r²SCAN run on amorphous InGaZnO₄ quenched at 270 K/ps, O vacancy (charge +1; the missing O was bonded to 1 In and 3 Zn; nearest metals In at 1.6 Å, Zn at 1.9 Å, Zn at 2.3 Å, Zn at 2.4 Å and Ga at 3.6 Å) (remark: not checked against measurements; a learned potential made the glass; this form is never the stable one in HSE06) finished: overall ESR hyperfine broadening from In, Ga and H nuclei (standard deviation σ) = 215.0 mT, square root of the second central moment of the full EPR spectrum due to In, Ga and H hyperfine interactions without the nucleus contributing most = 3.3 mT, normalized participation ratio of the spin density (~170-atom cell) = 0.058
HSE06 on r2SCAN geometries run on amorphous InGaZnO_x (In/Ga/Zn molar ratio 1/2/1), O vacancy holding one H (charge 0; with one electron trapped on metals) (remark: not checked against measurements; a learned potential made the glass; such forms are almost never the stable ones; some sites may ionize in a larger cell) finished: rms width of the whole ESR spectrum from In, Ga and H hyperfine splittings (mean of 13 sites) = 384.7 mT, second-moment width √M2 of the whole EPR spectrum from In, Ga and H hyperfine couplings (lowest of 13 sites) = 59.9 mT, maximum standard deviation of the full EPR spectrum due to In, Ga and H hyperfine coupling among 13 sites = 861.8 mT, 1σ spread among 13 sites in the standard deviation of the whole electron spin resonance pattern due to indium, gallium and hydrogen hyperfine splittings = 270.3 mT